[DFT-r2SCAN] monoclinic V₂Mo₃Al intermetallic [#12]: mean interband ε2 from 800 to 2500 nm = 60
[DFT-r2SCAN] tetragonal TaCu₄Au₅ intermetallic [#123]: mean interband ε2 from 800 to 2500 nm = 46
[DFT-r2SCAN] NbFe2Ni [P4/mmm]: mean interband ε2 from 800 to 2500 nm = 30
[DFT-r2SCAN] rhombohedral Co₃Zn₂ intermetallic [#166]: mean interband ε2 from 800 to 2500 nm = 49